First-principles data

crystal & space group & system & theory & remark & result \\
\hline
adsorbate-free Ru(0001) & - & Ti atom (in C4H12N2Ti; bonded to 2 N, and to 4 Ru of the surface) of the adsorbed product of the step Ti(NMe2)3* → Ti(NMe2)2* + NMe2* (earlier: Ti(NMe2)4 dissociates at its bond to NMe2), 0.99 nm⁻² coverage & r2SCAN ΔSCF on r2SCAN+rVV10 geometries & not checked against measurements; the product may have lower forms; less sure for a transition metal in a compound & core-level Ti 2p3/2 binding-energy shift (relative to Ti bonded to 4 N in gaseous Ti(NMe2)4, after adding the adsorbate-free surface's work function) -1.27 eV; initial-state part of the Ti 2p3/2 shift (relative to Ti bonded to 4 N in gaseous Ti(NMe2)4, after adding the adsorbate-free surface's work function) 1.60 eV; final-state (screening) part of the Ti 2p3/2 shift (relative to Ti bonded to 4 N in gaseous Ti(NMe2)4, after adding the adsorbate-free surface's work function) -2.87 eV \\
gas-phase reaction Hf(MeCp)2(CH3)2 + SiH3OH → Hf(OSiH3)(MeCp)(CH3)2 + MeCpH & - & second reactant: a molecular model of a lone silanol, in its smallest model; surface modeled: silica; MeCpH: 1-methylcyclopentadiene & ωB97X-D3(BJ) & - & r(H-O) for the reacting bond of reactant 2 0.96 Å; H–O Mayer bond order in the second reactant (reacting bond) 0.94 \\
gas-phase dissociation AsCl2(NEt2)⁻ → AsCl2 + NEt2⁻ & - & - & ωB97M-V//ωB97X-D3(BJ) & not checked against measurements & energy of dissociation at 0 K 3.21 eV \\
W2CoB2 & Immm & r2SCAN structure, axes a < b < c & r²SCAN & - & vF (Fermi-surface average) 4.29 ×10⁵ m/s \\
Janus MoSSe homobilayer with atomic sequence S-Mo-Se-Se-Mo-S and stacking sequence AbA BcB from bottom to top & - & stacking order: bottom → top, anions: uppercase, doping: symmetric dual gate, carrier temperature: 300 K, geometry: fixed & rev-vdW-DF2 & not checked against measurements & fraction of holes in layer 1 from the bottom at p = 3×10¹³ cm⁻² 0.46; fraction of holes in layer 2 from the bottom at p = 3×10¹³ cm⁻² 0.54; fraction of holes in layer 1 from the bottom at p = 1×10¹³ cm⁻² 0.45; fraction of holes in layer 2 from the bottom at p = 1×10¹³ cm⁻² 0.55; fraction of holes in layer 1 from the bottom at p = 0.3×10¹³ cm⁻² 0.45; fraction of holes in layer 2 from the bottom at p = 0.3×10¹³ cm⁻² 0.55 \\
splitting of surface-bound Si2H6 into 2 surface-bound SiH3 fragments on rhodium(111) with a pre-existing silicon coverage of 9.9 atoms per nm² & - & in-plane cell area 1.01 nm² & RPBE//rev-vdW-DF2 & - & Ea,rev (from separately adsorbed products) 1.88 eV; saddle-point energy with respect to the gaseous reactant 0.93 eV \\
subsurface O migration toward the Si-terminated (111) surface of TiSi2 (C54) & - & axes a < b < c, the most weakly bound atom of an adsorbed layer of 10.3 O atoms/nm² (7 per cell), with the others left on the surface, from its most stable site 2.15 to 4.3 Å deep to that up to 2.15 Å deep & rev-vdW-DF2 + harmonic transition-state theory & not checked against measurements; the clean surface is partly reconstructed; rough, as the saddle is mainly a motion of other atoms & log10 k (k in s⁻¹) at 200 °C 10.2; log10 k (k in s⁻¹) at 300 °C 10.6; log10 k (k in s⁻¹) at 400 °C 11.0 \\
gas-phase reaction SiH(CH3)3 → Si(CH3)2 + CH4 & - & - & transition-state theory on ωB97M(2)//PBE0-D3(BJ) with Lindemann falloff & the same calculation in ωB97M-V missed its lab check on main-group rates & log10 of the pressure-dependent rate constant in s⁻¹ at 300 °C and 100 Pa of N2 -15.8 \\
pseudomorphic Ti film on the bare cubic TaN(100) surface & - & - & RPBE & the same calculation in r2SCAN+rVV10 missed its lab check on wetting; depends on the slab's thickness, as the crystal is unstable; a soft, vacancy-free slab, unlike the real crystal; the slab's layers can slide, which moves energies by 0.2 eV & formation energy per atom of monolayer 1 relative to the unstrained bulk metal (negative = wetting) -0.18 eV; differential formation energy per atom of monolayer 2 (reference: unstrained bulk metal) -0.13 eV; change in surface free energy from the first ML at 0 K, with the metal chemical potential set to the bulk metal -0.29 J/m2; cohesive energy per atom of the first monolayer on the substrate, including film–substrate bonding, vs. free atoms (positive = bound) 4.99 eV \\
a-Ta2O5 (4.7 OH/nm²) & - & reaction O-H* + Hf(NMe2)4 → O-Hf(NMe2)3* + HNMe2 (Hf(NMe2)4 = tetrakis(dimethylamido)hafnium) at a full inhibitor layer of ethanol (bound by EtOH + OH* → C2H5O* + H2O; 4.7 per nm²), less one molecule per cell,, 10 Pa gas pressure, 1.27 nm² cell & transition-state theory on optB88-vdW//r2SCAN+rVV10 & not checked against measurements; an upper limit; one patch of a glass that a learned potential made; the slab has a lower form; with estimated vibrations & log10 of the reaction probability at 250 °C 0.0 \\
SiOₓ glass (x = 1.75, simulated as Si40O70) & - & one H2O molecule & transition-state theory on r2SCAN+rVV10 & not checked against measurements; the glass is a bond-switching model; uncertain by an order of magnitude or more; a real film may be far more permeable & log10 permeability in mol/(m s Pa) at 200 °C (dilute-gas limit, median of 5 cells) -19.2; log10 permeability in mol/(m s Pa) at 400 °C (dilute-gas limit, median of 5 cells) -18.0; log10 permeability in mol/(m s Pa) at 900 °C (dilute-gas limit, median of 5 cells) -16.7 \\
reaction IrO(MeCp)* → Ir(MeCp)* + O* on Ir(111) & - & - & r2SCAN+rVV10//rev-vdW-DF2 & this method puts whole depositions too far uphill & surface reaction energy ΔE, each adsorbate in its own cell -0.32 eV \\